First-principles data

With DFT (PBEsol), we obtain for MgPbS₂ (No. 59) a transverse sound velocity vt of the polycrystalline aggregate of 2.402 km/s and a θD^el of 285.7 K.
With MACE-MPA-0 (machine-learned potential), we obtain for Ni₃Pd₂PtSi₃ (No. 38) a K0 of 181 GPa.
Calculations on SnGe3O8 (P2) (+1% uniaxial strain along [001]) with rigid-ion Morse (force field) yield a mean atomic volume of 10.0 Å3/atom.
With hybrid DFT (HSE06), we obtain for Mn₂SeTe (No. 187) a largest single-site spin moment (m_max) of 4.291 μB.
Calculations on CN₄Zr₅ (No. 87) with PET-OMat-S (machine-learned potential) yield a lowest zone-centre optic mode frequency (negative when imaginary) of 158.4 cm^-1.
Calculations on GeInO₇ScSi (No. 5) (C2 ordered phase, 100% dissimilar pairs) with LAK yield an effective mass of electrons of 0.45 mₑ.
Calculations on Al₅As₃GaN₃ (No. 156) with LAK yield a calculated electronic band gap of 0.00 eV.
With HSEsol, we obtain for a sheet of MnTiO2Br2 a magnetic moment per atom of 0.83 μ_B/atom.
With DFT (PBEsol), we obtain for MnNbC2 (Amm2) an average DOS within approximately ±0.2 eV of the Fermi level of 0.530 states/eV per atom, an average Fermi velocity of 3.564 10⁵ m/s, a spin polarisation in the vicinity of the Fermi level of -33.60 % and a largest single-site spin moment (m_max) of 0.896 μB.
With SevenNet-0 (machine-learned potential), we obtain for Hg₂PbTe₄Zn (No. 25) an arithmetic mean of the Voigt and Reuss shear moduli of 7.27 GPa and a Young's modulus (Voigt–Reuss–Hill average) of 20.30 GPa.
Calculations on Ag₃K₃P₂ (No. 47) with DFT (PBEsol) yield a ΔHf of 0.31 eV atom⁻¹.
With DFT (PBEsol), we obtain for GeN₂OSi (No. 9) an effective mass of electrons of 0.43 mₑ.